DFT results

With RPBE-D3//r2SCAN+rVV10, we obtain for ZnEt2 adsorbed on AlN(0001), with three F for every four top Al atoms (coverage 1.00 per nm², intact) (remark: not checked against measurements; the slab has an unscreened polarization field; at best metastable, as a reacted form is lower in r2SCAN+rVV10; a bond of the surface opens) an E_ads (negative for stable adsorption) of -2.00 eV.